Computed values

NbRu7 [Fm-3m] / PET-OMat-S (machine-learned potential) / V/N: 14.3 Å³/atom
CaS4Sr [P4/nbm] / HSE06 / calculated band-gap energy: 2.31 eV